DFT results

With r2SCAN+SOC, we obtain for the (001) surface of Ta4Mo (#139) (8.2 Å thick layer) an electronic DOS in a window of about ±0.2 eV centered on the Fermi energy of 0.920 states/eV per atom.
With DFT (LDA), we obtain for a two-dimensional crystal of Na2PdCl6 (#148) (3 ML) a calculated bandgap of 1.6 eV.
Calculations on the neutral Va_K defect in KRuO3 (#148) (70 atoms per supercell) with r2SCAN+SOC (remark: doubtful: the cells may differ in a second way, such as a distortion that only some of them made, so their differences needn't come from the stated change) yield an electronic DOS in a window of about ±0.4 eV centered on the Fermi energy of 0.355 states/eV per atom.
Calculations on Ba3ScTi2O9 (#164) with DFT-PBEsol yield a speed of sound (shear waves, polycrystal) of 3.933 km s⁻¹ and a θ_D from elastic constants of 551.8 K.
With DFT-HSE06, we obtain for the (11-20) surface of Co5Pd3 (#156) (6.5 Å thick layer) a calculated bandgap of 0.0 eV.
When Si (Fd-3m) is measured, the smallest direct gap is 3.4 eV (300 K). With DFT-HSE06, we obtain for Si (#12) a calculated direct band gap of 1.184 eV.
Calculations on the Hg_Zn defect in ScHf2Rh4Zn (#166) (1/4 substitution) with DFT-HSE06 yield a substitution energy E_sub of 0.8 eV.
With DFT-PBEsol, we obtain for Rb2TlBr3 (Immm) a volume of 38 Å³/atom.
Calculations on ordered Mg0.5Zn0.5Sn2O3 (#8) with MS0 (remark: doubtful: it includes the strain energy of another functional's geometry) yield an E_f of -1.5 eV atom⁻¹.
With DFT-r2SCAN, we obtain for the (10-10) surface of ZrMoN2 (#157) (6.0 Å thick layer) a γ_surf of 3.1 J/m².
With MS0, we obtain for ordered Cd0.75Hg0.25S (#6) (remark: doubtful: it includes the strain energy of another functional's geometry) an energy of mixing ΔE_mix (reference states: CdS and HgS, both in space group R3m) of 1.255 meV per atom.
With DSH, we obtain for LuScHfO5 (Cmc21) a calculated largest gap near E_F of 7.793 eV and a calculated highest occupied to lowest unoccupied eigenvalue gap of 7.793 eV.
Calculations on IrRh2Ni2Al5 (#123) with SG4 yield an electronic DOS in a window of about ±0.2 eV centered on the Fermi energy of 0.425 states/eV per atom.
Calculations on a (100) film of TiCo2Al (about 9 Å thick (on the ordered crystal's own axes), with Ga for the outermost Al) with MS0 (remark: doubtful) yield a spin polarization near the Fermi level of -15.29 % and a highest spin magnetic moment among all atomic sites of 1.349 μB.
Calculations on the (100) surface of V8N (#136) (8.6 Å thick layer) with DFT-PBEsol yield an electronic DOS in a window of about ±0.2 eV centered on the Fermi energy of 1.097 states/eV per atom.
Calculations on the Bi_Se defect in ordered MgSe0.25Te0.75 (#160) (1/4 substitution) with DFT-r2SCAN yield a net spin magnetisation per cell of 1 μB and a highest spin magnetic moment among all atomic sites of 0.313 μB.